Simulation summary

Formula  Space group  Method  Result
LuP3O9  Cc  r2SCAN  first-neighbor distance r(P–O) 1.48 angstrom; first-neighbor distance r(Lu–O) 2.17 angstrom
C10H21Cl2N3OPt  P-1  r²SCAN+rVV10  formation energy -0.27 eV atom⁻¹
InCsBr3  P-1  r²SCAN+rVV10  elastic constant C44 4.8 GPa; elastic constant C55 4.9 GPa; elastic constant C66 5.1 GPa; elastic constant C14 0.3 GPa; elastic constant C15 2.4 GPa; elastic constant C16 -0.7 GPa
Ba6Se3SCl2  C2/m  r²SCAN+rVV10  barium 5d density of states at the Fermi energy per eV per barium atom 0.59; selenium 4p density of states at the Fermi energy per eV per selenium atom 0.032; sulfur 3p density of states at the Fermi energy per eV per sulfur atom 0.034; chlorine 3p density of states at the Fermi energy per eV per chlorine atom 0.024
YCa2SrS4  P2/m  r2SCAN  average Bader charge of Sr 1.45 e; average Bader charge of Ca 1.48 e; average Bader charge of Y 1.88 e; average Bader charge of S -1.57 e
Zn2Pt3Pd2  C2/m  r2SCAN  density of states at the Fermi level with spin-orbit coupling 0.49 per eV per atom
NbZr2Te4  C2/m  r²SCAN+rVV10  calculated VBM–CBM gap 0.00 eV
K3PS4  Pnma  r²SCAN+rVV10 shifted to the HSE06 gap  lowest photon energy with direct absorption coefficient α_dir ≥ 1 μm⁻¹ 4.28 eV; calculated absorption onset relative to the band gap 0.20 eV; lowest photon energy with direct absorption coefficient α_dir ≥ 10 μm⁻¹ 4.51 eV; direct optical absorption coefficient α at λ = 589 nm 0.00 per μm; theoretical maximum power conversion efficiency of a 0.5 μm thick solar cell from direct absorption 0.0 %
Nb5LaK2O15  P4/mbm  r2SCAN  average Bader charge of K 0.88 e; average Bader charge of La 2.19 e; average Bader charge of Nb 2.92 e; average Bader charge of O -1.24 e
Sn2Ga3NiLa3  P-62m  r2SCAN  interband ε2 averaged over 800–2500 nm 28
ZnGeF6  P-31c  r2SCAN  conduction-band effective mass 0.52 m_0
FeP4O12  P-1  r²SCAN+U  Fe 3d orbital occupancy per atom 5.6; occupied Fe 3d band centre relative to the VBM -5.71 eV; P 3p orbital occupancy per atom 1.1; occupied P 3p band centre relative to the VBM -5.85 eV; O 2p orbital occupancy per atom 5.0; occupied O 2p band centre relative to the VBM -3.12 eV